LAK on r2SCAN geometries gives an O atom (bonded to 2 In, 1 Ga and 1 Zn; 3.00 Å from the defect) at an O vacancy holding two H (charge 0; as two H on metals; the missing O was bonded to 2 In, 1 Ga and 1 Zn; nearest metals Zn at 2.0 Å, Ga at 2.4 Å, In at 2.5 Å, In at 2.5 Å and Ga at 3.3 Å) in amorphous InGaZnO4 of low density (4.75 g/cm³) (remark: such values missed their lab check; a learned potential made the glass) a C_Q(¹⁷O) of 2.97 MHz.